{"formula": "H-terminated Si(001)-(2×1)", "case": "band of the twist of GeH2 bonded to two Si (mixed with the wag of GeH2 bonded to two Si; one mode per cell) at the reacting site before the step H* + H* → H2(g) (with both atoms from the first of two neighbouring top atoms that aren't dimerised (SiH-H and GeH-H); each site atom also has an outer H), computational cell 2.4 nm² in area", "xc": "GGA-PBEsol", "harmonic normal-mode frequency [cm^-1]": 553}
{"formula": "a-InGaZnO4", "case": "In atom (bonded to 6 O; 3.12 Å from the defect) at interstitial H (charge -1; as a hydroxyl; nearest metals Zn at 2.2 Å, Zn at 2.4 Å, In at 2.8 Å, Ga at 2.9 Å and Zn at 3.1 Å)", "xc": "HSE06 on r2SCAN geometries", "remark": "such values missed their lab check, which had only other elements; a learned potential made the glass; metals trap two of the electrons, and in HSE06 such forms are almost never as stable as charge +1; includes a lasting rearrangement of the glass", "C_Q (e²qQ/h) of ¹¹⁵In [MHz]": 224}
{"formula": "NiSi2(111) slab with one Hf atom substituted at the Ni site 3.8 Å below its Si-terminated surface", "xc": "rev-vdW-DF2", "remark": "a whole plane shifted sideways, so it may depend on the slab's size; metastable, as a structure with a displaced host atom lies lower", "height of Hf relative to the top atomic plane of the clean surface [Å]": -3.32, "distance of Hf from the ideal lattice position [Å]": 0.49, "r(Hf–nearest Si) [Å]": 2.54, "atoms-in-molecules (AIM) charge of hafnium [e]": 1.17, "maximum atomic displacement d_max in the host [Å]": 0.88}
{"formula": "polar dissociation of an isolated VO2Cl molecule to VOCl⁺ and O⁻ by electron impact", "xc": "ωB97M-V//ωB97X-D3(BJ)", "remark": "not checked against measurements; unsure, as CCSD(T) disagrees", "thermochemical threshold at 0 K [eV]": 12.38}
{"formula": "adsorbed AlH(N(CH3)2) on Al3Sc(111) with Al/Sc termination", "xc": "r2SCAN+rVV10//rev-vdW-DF2", "remark": "the same calculation in rev-vdW-DF2 missed its lab check", "energy of formation from Al(s), CH4(g), NH3(g) and H2(g) [eV]": 0.84}
{"formula": "SiBr4 adsorbed on Ru(0001)-(2×2)-O with 0.25 ML O in hcp hollows", "case": "adsorbed without dissociation, 0.99/nm²", "xc": "r2SCAN+rVV10", "remark": "at best metastable, as a reacted form is lower in r2SCAN+rVV10", "min. d(Br–Ru), adsorbate Br to surface Ru [Å]": 2.78, "min. d(Si–O), adsorbate Si to surface O [Å]": 1.67, "largest Br-Si bond length change, adsorbed minus free molecule [Å]": 0.239}
{"formula": "initially bare TiN(100), then modified (N replaced by O: 1.4 per nm²)", "case": "recoil ejection of TiO from the surface, kick along the outward normal to the group TiO as a whole with ligands that it shared with its neighbours, which has 4 Ti-N and 4 O-Ti bonds to the surface and whose Ti lies 0.20 Å below the highest atom, 0.71 nm² cell at 0 K, one trajectory after a recoil of 11.17 eV", "xc": "r2SCAN molecular dynamics", "pull-back force on TiO at 9.22 fs [eV/Å]": 2.91, "pull-back force on TiO at 19.4 fs [eV/Å]": 4.29, "pull-back force on TiO at 30.78 fs [eV/Å]": 5.13, "pull-back force on TiO at 44.48 fs [eV/Å]": 3.21, "pull-back force on TiO at 60.38 fs [eV/Å]": 1.81, "pull-back force on TiO at 82.83 fs [eV/Å]": 1.34}
{"formula": "gas-phase reaction AlCl2(OSiMe3) → AlCl2 + OSiMe3", "xc": "ωB97M(2)//PBE0-D3(BJ)", "remark": "not checked against measurements", "bond dissociation enthalpy at 298 K [kJ/mol]": 555.4}
{"formula": "gaseous Co(CO)(PF3)", "case": "name: carbonyl(trifluorophosphine)cobalt", "xc": "ωB97M-V//ωB97X-D3(BJ)", "remark": "not checked against measurements; a ground state's spin is unsure; spin-contaminated", "EA_ad [eV]": 0.88}
{"formula": "amorphous SiO2", "case": "reaction Si-O + HF → Si-F + H-O of one molecule with one Si-O bond, at one 1.63 Å bond picked as typical, with the attacked Si bonded to 4 O, and the leaving O to 2 Si at an angle of 128° to the bond, in the product", "xc": "r2SCAN+rVV10", "remark": "a learned potential made the glass", "distance between the attacked Si and the leaving O [Å]": 2.47, "separation between the Si under attack and the incoming molecule's F [Å]": 1.61, "d(F_molecule–H_transferred) [Å]": 2.45, "O(leaving)–H(transferred) distance [Å]": 0.97}
{"formula": "fluorinated β-Ga2O3(010), with 2.9 terminal F and 8.7 bridging F per nm²", "xc": "HSE06//r2SCAN+rVV10", "remark": "the surface is metastable, as it has a lower form; a thin slab's edges, which may be those of its other face", "valence band edge position vs. vacuum [eV]": -9.83, "conduction band edge energy on the absolute vacuum scale [eV]": -5.24}
{"formula": "diamond-cubic Ge", "sg": "Fd-3m, no. 227", "case": "Se on a lattice site (Se_Ge), N↑ − N↓ equivalent to 0 μB at q = +2 and 1 μB at q = +1", "xc": "HISS", "remark": "such values missed their lab check", "E(q = +2, Req of q = +1) − E(q = +2, Req of q = +2) [eV]": 0.03, "Huang–Rhys S of the final charge state +2 after a vertical transition at the geometry of charge state +1": 1.3, "effective vibrational quantum ħΩ at charge +2 along the generalized coordinate Q between charge states +2 and +1 [meV]": 21, "E(q = +1, Req of q = +2) − E(q = +1, Req of q = +1) [eV]": 0.03, "Huang–Rhys S of the final charge state +1 after a vertical transition at the geometry of charge state +2": 1.3, "effective vibrational quantum ħΩ at charge +1 along the generalized coordinate Q between charge states +2 and +1 [meV]": 21}
{"formula": "W(110) (clean surface)", "case": "surface W atom (bonded to 10 W, and to S of the adsorbate; level with the adsorbate-free surface's top heavy atom) beside intact adsorbed thiophene, at a coverage of 0.88/nm²", "xc": "PBEsol ΔSCF on r2SCAN+rVV10 geometries", "remark": "its lab check passed, but had no case like this; at best metastable, as a reacted form is lower", "binding energy of the W 4f7/2 photoemission line (zero at the Fermi level, calibrated using one measured line) [eV]": 31.08, "W 4f7/2 BE shift from the substrate signal [eV]": -0.31}
{"formula": "hydrogenated a-SiCN containing 21 atom % H (Si46N32C26H28 supercell)", "case": "one HF molecule, diffusion bottleneck in a single cell, its center 1.75 Å from the closest atom of the guest-free glass, closest contact d(F–H) = 1.82 Å", "xc": "transition-state theory on r2SCAN+rVV10", "remark": "not checked against measurements; the glass is a bond-switching model; for the intact gas, which may also react with the glass; the gas reacts beyond the saddle; one of the path's saddles is unconfirmed, so the barrier may be too low; uncertain by an order of magnitude or more; a real film may be far more permeable", "log10 of that cell's dilute-gas permeability in mol/(m s Pa) at 200 °C": -18.6, "log10 of that cell's dilute-gas permeability in mol/(m s Pa) at 400 °C": -17.4}
{"formula": "tetragonal (P42/nmc) HfO2 with uncompensated vacancies on 1.56% of the O sites", "case": "stress-free, Hf32O63 cell", "xc": "r2SCAN+rVV10", "ECN of Hf": 6.5, "average bond length of Hf [Å]": 2.139, "ECN of O": 3.3, "average bond length of O [Å]": 2.138}
{"formula": "orthorhombic ScRuSi", "case": "r2SCAN-relaxed structure, b < a < c", "xc": "r2SCAN + spin-orbit coupling + Boltzmann transport with a constant relaxation time", "remark": "the same calculation in r2SCAN missed its lab check on Hall coefficients for a constant mean free path; so anisotropic that a polycrystal's value can lie far from the mean", "ordinary RH (B ∥ a, B → 0, 295 K) [×10⁻¹⁰ m³/C]": 1.45, "ordinary Hall effect (OHE) coefficient in a weak b-axis magnetic field at 295 K (negative for electrons) [×10⁻¹⁰ m³/C]": 2.47, "low-field ordinary Hall coeff. (295 K, B ∥ c, n-type negative) [×10⁻¹⁰ m³/C]": 4.19, "ordinary Hall coefficient R0 in the weak-field limit at 295 K, averaged over directions (negative for electron-like carriers) [×10⁻¹⁰ m³/C]": 2.70}
{"formula": "amorphous HfO2 with 6.7 OH/nm²", "case": "reaction OH* + nPrCOOH → C4H7O2* + H2O (nPrCOOH = butanoic acid), 1.19 nm² of surface per supercell", "xc": "r2SCAN+rVV10", "remark": "one patch of a glass that a learned potential made; other bonds change too", "length of the Hf-O bond created by the reaction, measured in the product [Å]": 2.24}
{"formula": "amorphous Si3N4, surface groups: 4.3 NH2/nm² + 4.3 NH/nm²", "case": "full inhibitor layer of methanesulfonic acid (bound by MeSO3H + NH2* → CH3SO3* + NH3), 1.16 nm² supercell, coverage of 3.4 molecules/nm²", "xc": "r2SCAN+rVV10", "remark": "one patch of a glass that a learned potential made; the slab has a lower form", "widest pinhole diameter upon removal of the most weakly adsorbed molecule [Å]": 4.8, "van der Waals surface coverage": 0.76, "diameter of the largest opening between the molecules [Å]": 2.8, "mean molecular height above the surface, measured to the topmost atom [Å]": 2.9}
{"formula": "asymmetric 48.2° grain boundary (5 -7 1)/(-1 -1 1) (Σ15) in fcc Rh", "xc": "r2SCAN + Landauer transport", "remark": "this method missed its lab check; a lower structure may exist", "ASR (area-specific resistance) [fΩ m²]": 0.432, "mean electron reflection probability for incidence from the (5 -7 1) grain [%]": 50.8, "mean electron reflection probability for incidence from the (-1 -1 1) grain [%]": 48.3, "G/A (Landauer) [×10¹⁵ S/m²]": 1.146}
{"formula": "GaAs", "sg": "F-43m, no. 216", "case": "As recoil, struck atom bonded to 4 Ga, 27.1 eV transferred, single event, 144 atoms per cell, 0 K, initial momentum ~3° off [110] and 33° off the direction to a bonded atom, As lying 4.0 Å downrange at a lateral offset of 0.2 Å", "xc": "r2SCAN molecular dynamics", "potential energy relative to the perfect crystal at 61.53 fs [eV]": 13.06, "potential energy relative to the perfect crystal at 90.04 fs [eV]": 16.43, "potential energy relative to the perfect crystal at 133.11 fs [eV]": 19.65, "potential energy relative to the perfect crystal at 200.15 fs [eV]": 19.29, "potential energy relative to the perfect crystal at 305.67 fs [eV]": 17.45, "potential energy relative to the perfect crystal at 455.54 fs [eV]": 16.70}
{"formula": "MoC", "sg": "P-6m2, no. 187", "case": "Co diffusion by exchange with a vacancy, Mo-substitutional, in a pair with V_Mo, rich limits at Δμi = 0 or zero vacancy formation energy, whichever is reached first, without other compounds", "xc": "RPBE on r2SCAN geometries", "remark": "the same calculation in r2SCAN missed its lab check; diffusion in real samples may be far faster", "Q with thermal equilibrium vacancies (Mo-rich limit) [eV]": 8.07, "Q with thermal equilibrium vacancies (C-rich limit) [eV]": 7.70}
{"formula": "gaseous Bi(NH2)", "case": "name: amidobismuth", "xc": "ωB97M-V//ωB97X-D3(BJ)", "cation energy change on optimisation from the neutral molecule's geometry [eV]": -0.30, "anion relaxation energy (E_relaxed − E_neutral geometry) [eV]": -0.05}
{"formula": "CCCCC* formation from the C5* ring on Ir(211)", "case": "ring-C5: a ring of bare carbon atoms", "xc": "optB88-vdW//rev-vdW-DF2", "remark": "the same calculation in rev-vdW-DF2 missed its lab check", "intrinsic activation energy of the surface step, from the adsorbed reactant [eV]": 0.68}
{"formula": "one In atom replacing one Al atom 5.8 Å under the Al-terminated (100) face of RuAl", "xc": "rev-vdW-DF2", "height of In relative to the top atomic plane of the clean surface [Å]": -5.76, "distance of In from the ideal lattice position [Å]": 0.03, "r(In–nearest Ru) [Å]": 2.66, "r(In–nearest Al) [Å]": 3.01, "atoms-in-molecules (AIM) charge of indium [e]": 0.46, "maximum atomic displacement d_max in the host [Å]": 0.10}